Computed values

Compound, Case, Theory, Remark, Ea from the adsorbed reactant [eV]
bond scission of adsorbed CHCHCHC that gives CCHCHC* and H* on ruthenium (10-11), -, r2SCAN+rVV10//rev-vdW-DF2, the same calculation in rev-vdW-DF2 missed its lab check, 0.48
decomposition of adsorbed acetylacetonate to CH3C(O)CHC(CH2)O* and H* over Mo(111), acac: acetylacetonate, rev-vdW-DF2, this method missed its lab check, 0.37